{"compound": "trigonal MgCd₃Zn₂S₆", "space_group": "P31m, trigonal", "system": "(101̄0)-oriented surface, d_slab = 17.9 Å", "method": "GGA-PBEsol", "ionization potential (IP) [eV]": 6.10}
{"compound": "tetragonal LaPd₄Sn₂", "space_group": "P4₂/mnm, tetragonal", "method": "r²SCAN", "near-Fermi-level density of states (DOS, window half-width ≈ 0.4 eV) [states/eV per atom]": 0.538}
{"compound": "tetragonal CaLaCo₄As₄", "space_group": "P4/mmm, tetragonal", "system": "(101)-oriented surface, d_slab = 7.4 Å", "method": "GGA-PBEsol", "WF [eV]": 4.38}
{"compound": "orthorhombic IrCoNiAl₃", "space_group": "Amm2, orthorhombic", "system": "V_Co⁰, supercell size: 24 atoms", "method": "HSE", "near-Fermi-level density of states (DOS, window half-width ≈ 0.4 eV) [states/eV per atom]": 0.218, "electron spin polarization in an energy window around EF [%]": 23.26, "total magnetization of the cell [μB]": 3.63, "max. atomic spin moment ms [μB]": 1.422}
{"compound": "FeCo8", "space_group": "I4/mmm", "system": "(100) surface, 7.4 Å film", "method": "HSE", "remark": "doubtful: it includes the strain energy of another functional's geometry", "E_surf [J/m2]": 2.47}
{"compound": "tetragonal LaFeSn₃", "space_group": "I4mm, tetragonal", "method": "GGA-PBEsol", "length of lattice vector a [angstrom]": 4.654, "unit-cell edge length c [angstrom]": 10.74, "mass per unit volume [g cm⁻³]": 7.865, "mean NN distance [angstrom]": 2.619, "min. internuclear distance [angstrom]": 2.402}
{"compound": "SrCo2Ga5", "space_group": "Immm", "system": "(100) surface, 7.9 Å film", "method": "r2SCAN+rVV10", "near-Fermi-level density of states (DOS, window half-width ≈ 0.2 eV) [states/eV per atom]": 0.733}
{"compound": "trigonal Bi₂STeCl₂", "space_group": "P3m1, trigonal", "system": "Br_Cl (site 1 of 2), 1 in every 8 substituted", "method": "r2SCAN+D3(BJ)", "length of lattice vector a [angstrom]": 4.149, "unit-cell edge length c [angstrom]": 12.41, "average distance from the dopant site to its 3 nearest neighbors [angstrom]": 3.065, "relative change in volume per atom [%]": 0.944}
{"compound": "tetragonal VCuAl", "space_group": "I4mm, tetragonal", "system": "v_V⁰, supercell size: 27 atoms", "method": "PBEsol+DMFT", "largest screened d-shell local moment in the paramagnetic phase [μB]": 0.360, "highest instantaneous on-site magnetic moment of the d electrons [μB]": 1.972}
{"compound": "Ni3Bi2Se2", "space_group": "C2/m", "system": "neutral Se-on-Bi antisite (site 1 of 2), 28-atom cell, from the pure elements", "method": "LDA", "remark": "doubtful: it includes the strain energy of another functional's geometry", "E_f [eV]": 0.46}
{"compound": "MoO₃-II", "method": "HISS", "calculated widest band gap in the vicinity of the Fermi level [eV]": 3.906, "calculated occupied-unoccupied gap [eV]": 3.906, "measured": "MoO3 (Pnma): band gap 2.9 eV (crystalline)"}
{"compound": "Ca2Au3InAl4", "space_group": "P-4m2", "system": "neutral In interstitial, 30-atom cell", "method": "r²SCAN", "near-Fermi-level density of states (DOS, window half-width ≈ 0.4 eV) [states/eV per atom]": 0.349}
{"compound": "tetragonal CrPd₈", "space_group": "I4/mmm, tetragonal", "method": "MACE-MPA-0 (machine-learned potential)", "remark": "not the ground state", "volume per atom [Å3/atom]": 15.3}
{"compound": "hexagonal BaNi₂Ge", "space_group": "P6₃/mmc, hexagonal", "method": "BEEF-vdW", "near-Fermi-level density of states (DOS, window half-width ≈ 0.2 eV) [states/eV per atom]": 0.810}
{"compound": "MgZn4S3Te2", "space_group": "R3m", "method": "PET-OMAD-S (machine-learned potential)", "remark": "without LO-TO splitting", "highest Γ-point phonon frequency [cm⁻¹]": 329}
{"compound": "trigonal TaSi₂", "space_group": "P3₁12, trigonal", "system": "Ga_Ta, 1 in every 9 substituted", "method": "LDA", "remark": "doubtful: it includes the strain energy of another functional's geometry", "substitution energy E_sub [eV]": 4.03}
{"compound": "tetragonal RuPtNi₂", "space_group": "P4/mmm, tetragonal", "method": "r²SCAN", "remark": "doubtful", "mean Fermi velocity ⟨vF⟩ [10⁵ m/s]": 3.357}
{"compound": "monoclinic Ca₂MnRe₃O₁₆", "space_group": "Cm, monoclinic", "method": "GGA-PBEsol", "remark": "doubtful: it includes the strain energy of another functional's geometry", "E_form [eV atom⁻¹]": -1.96}
{"compound": "orthorhombic In₇GaP₈", "space_group": "Fmm2, orthorhombic", "system": "P_In⁰ (site 1 of 3), 32-atom supercell, referenced to the pure elements", "method": "SevenNet-l3i5+D3(BJ) (machine-learned potential)", "E_f [eV]": 1.44}
{"compound": "orthorhombic HgZnTe₂", "space_group": "Pmn2₁, orthorhombic", "system": "(100)-oriented surface, d_slab = 4.4 Å", "method": "HISS+SOC", "ionization potential (IP) [eV]": 5.83}
{"compound": "TlNiGaF6", "space_group": "P312", "system": "(11-20) surface, 7.8 Å film", "method": "HSE", "E_surf [J/m2]": 0.42}
{"compound": "ZnTaVO6", "space_group": "Cm", "method": "LDA", "remark": "doubtful", "me* [m_e]": 2.72}
{"compound": "gamma-Ba₄Ta₂O₉", "space_group": "P6₃/m, hexagonal", "system": "In_Ta, 1 in every 4 substituted", "method": "r2SCAN+D3(BJ)", "substitution energy E_sub [eV]": 9.90}
{"compound": "orthorhombic Cs₂PdTe₂", "space_group": "Pbam, orthorhombic", "system": "V_Pd⁰, supercell size: 30 atoms", "method": "BLYP", "calculated widest band gap in the vicinity of the Fermi level [eV]": 0.529, "calculated occupied-unoccupied gap [eV]": 0.000}